DFT results

Rb2PdBr3I (Amm2) was studied in r²SCAN, where its B_0 equals 11 GPa.
Pd8Si2P (C2/m) was studied in PET-OMat-S (machine-learned potential), where its B_0 equals 161 GPa.